[OFR2] ordered Cd0.5Zn0.5Se (Amm2): volume per atom = 22.1 Å³/atom